HCOOH on Cl/Rh(111) at an Cl precoverage of 6.0 atoms/nm², 1.01 nm² cell; RPBE//rev-vdW-DF2 (remark: the same calculation in rev-vdW-DF2 missed its lab check on clean surfaces); adsorption energy (negative if bound) 0.12 eV